{"formula": "rhombohedral In2 Mg1 N2", "sg": "R-3m, no. 166", "xc": "r2SCAN+rVV10", "E_f [eV per atom]": -0.40}
{"formula": "AlB2-type TiB2", "xc": "DFT-PBEsol", "E_f [eV per atom]": -1.12, "measured": "formation enthalpy -324.1 kJ/mol, or -1.12 eV/atom (hexagonal)"}
{"formula": "rhombohedral Ge1 Sc2 Te4", "sg": "R-3m, no. 166", "xc": "r2SCAN+rVV10", "E_f [eV per atom]": -0.97}
{"formula": "triclinic Be1 N24 Ta8 Zn15", "sg": "P1, no. 1", "xc": "r2SCANh", "E_f [eV per atom]": -0.73}
{"formula": "tetragonal Ca1 O2 Sr1", "sg": "I41/amd, no. 141", "xc": "DFT-r2SCAN", "E_f [eV per atom]": -3.06}
{"formula": "rhombohedral In1 Sb1 Te3", "sg": "R3m, no. 160", "xc": "vdW-DF3-opt2", "E_f [eV per atom]": -0.18}
{"formula": "cubic Ce1 Rh3", "sg": "Pm-3m, no. 221", "xc": "DFT-r2SCAN", "E_f [eV per atom]": -0.66}
{"formula": "rhombohedral B2 K3 Pt7", "sg": "R-3m, no. 166", "xc": "DFT-r2SCAN", "E_f [eV per atom]": -0.37}
{"formula": "rhombohedral Pb2 Se1 Te1", "sg": "R-3m, no. 166", "xc": "DFT-r2SCAN", "E_f [eV per atom]": -0.58}
{"formula": "monoclinic Li1 O3 V1", "sg": "P21/c, no. 14", "xc": "r2SCAN+rVV10", "E_f [eV per atom]": -2.55}
{"formula": "orthorhombic Co2 O7 Sr3", "sg": "Ccce, no. 68", "xc": "DFT-r2SCAN", "E_f [eV per atom]": -2.15}
{"formula": "orthorhombic Al4 In1 Sb5", "sg": "Imm2, no. 44", "xc": "r2SCAN+rVV10", "E_f [eV per atom]": -0.23}